Compound, Space group, Theory, Result
Ca5Sn3H, I4/mcm, r2SCAN, elastic constant (C11) 80.8 GPa; elastic constant (C12) 17.8 GPa; elastic constant (C13) 27.2 GPa; elastic constant (C33) 53.8 GPa; elastic constant (C44) 27.4 GPa; elastic constant (C66) 30.3 GPa
Eu2Fe2Ge2C, C2/m, r2SCAN, nearest neighbours (Fe–C) 1.80 Å; nearest neighbours (Fe–Ge) 2.40 Å; nearest neighbours (Eu–C) 2.71 Å
Sr2InSn, P21/m, r2SCAN, states at the Fermi level 0.45 per eV per atom
ScPt2Ag, P4/mmm, r2SCAN, volume 16.3 Å³ per atom